{"compound": "Cu", "space_group": "Fm-3m, No. 225", "system": "substitutional-interstitial Al-C pair (Al on the Cu site), 3.20 Å pair in a 108-site cell, 3 host atoms common to both first shells, C–Cu coordination number 6", "method": "PBEsol on rescaled r2SCAN geometries", "remark": "not checked against measurements", "binding energy of the complex (positive if association is favoured) [eV]": -0.035}
{"compound": "Al", "space_group": "Fm-3m, No. 225", "system": "substitutional Ru-Ru pair on Al sites, supercell, N_sites = 108", "method": "PBEsol on rescaled r2SCAN geometries", "remark": "the same calculation in r2SCAN missed its lab check on indium's pairs in Cu and Ag; takes r2SCAN's k-mesh correction, which is too large for this functional; the interaction reaches far, so further shells and periodic images may matter; may not be converged with the k-mesh", "binding energy Eb in the most energetically favorable arrangement identified (positive values indicate attraction) [eV]": 0.199}